Calculated properties

Al3CuYGd2Si2 (Amm2, no. 38)
functional: r²SCAN
minimum copper–aluminum bond distance d_min: 2.65 Å
minimum aluminum–silicon bond distance d_min: 2.71 Å
minimum yttrium–copper bond distance d_min: 2.80 Å
minimum gadolinium–copper bond distance d_min: 2.83 Å

Al9Ga2Zr4Si (Pmmm, no. 47)
functional: r²SCAN
Al–Al nearest-neighbor distance: 2.81 Å
minimum aluminum–silicon bond distance d_min: 2.81 Å
minimum zirconium–aluminum bond distance d_min: 2.81 Å
minimum zirconium–silicon bond distance d_min: 2.81 Å
minimum zirconium–gallium bond distance d_min: 2.82 Å

ordered Hf0.5Ti2.5Fe2 (P4/mmm, no. 123)
functional: r²SCAN
minimum titanium–iron bond distance d_min: 2.55 Å
Hf–Hf nearest-neighbor distance: 2.96 Å

alpha-cristobalite beryllium fluoride (P4_12_12, no. 92)
functional: r²SCAN
minimum beryllium–fluorine bond distance d_min: 1.55 Å

YMn2Al9 (P6/mmm)
functional: r²SCAN
minimum manganese–aluminum bond distance d_min: 2.50 Å
Y–Y nearest-neighbor distance: 3.02 Å

Tb4PtGa12 (Im-3m)
functional: r²SCAN
minimum platinum–gallium bond distance d_min: 2.55 Å
Ga–Ga nearest-neighbor distance: 2.75 Å
minimum terbium–gallium bond distance d_min: 3.03 Å

Pd2BaSb2 (I4/mmm, no. 139)
functional: r2SCAN+rVV10
minimum palladium–antimony bond distance d_min: 2.68 Å
minimum barium–palladium bond distance d_min: 3.63 Å

AgGdBaS3 (Cmcm, no. 63)
functional: r2SCAN+rVV10
minimum silver–sulfur bond distance d_min: 2.50 Å
minimum gadolinium–sulfur bond distance d_min: 2.79 Å
minimum barium–sulfur bond distance d_min: 3.10 Å

Sn4CuPd (I4/mcm, no. 140)
functional: r²SCAN
minimum palladium–tin bond distance d_min: 2.85 Å
minimum copper–tin bond distance d_min: 2.90 Å

SnRh4Sc5 (P4/mmm, no. 123)
functional: r²SCAN
minimum scandium–rhodium bond distance d_min: 2.77 Å
Sn–Sn nearest-neighbor distance: 3.17 Å

Ni14FeTa (P4/mmm, no. 123)
functional: r²SCAN
Ni–Ni nearest-neighbor distance: 2.45 Å
minimum iron–nickel bond distance d_min: 2.50 Å
minimum tantalum–nickel bond distance d_min: 2.50 Å

Co2Y5Si (I4/mcm, no. 140)
functional: r²SCAN
Co–Co nearest-neighbor distance: 2.24 Å
minimum yttrium–cobalt bond distance d_min: 2.87 Å
minimum yttrium–silicon bond distance d_min: 3.13 Å

Ni3YB2 (P6/mmm, no. 191)
functional: r²SCAN
minimum nickel–boron bond distance d_min: 2.11 Å
minimum yttrium–boron bond distance d_min: 2.86 Å

ZnAlB (P3m1)
functional: r²SCAN
B–B nearest-neighbor distance: 1.74 Å
minimum aluminum–boron bond distance d_min: 2.07 Å
Zn–Zn nearest-neighbor distance: 2.62 Å

AlNiY2Si (Imm2, no. 44)
functional: r²SCAN
minimum nickel–silicon bond distance d_min: 2.38 Å
minimum nickel–aluminum bond distance d_min: 2.55 Å
minimum yttrium–nickel bond distance d_min: 2.94 Å

Li2CdHfF8 (I-4)
functional: r²SCAN
minimum lithium–fluorine bond distance d_min: 1.87 Å
minimum hafnium–fluorine bond distance d_min: 2.07 Å
minimum cadmium–fluorine bond distance d_min: 2.27 Å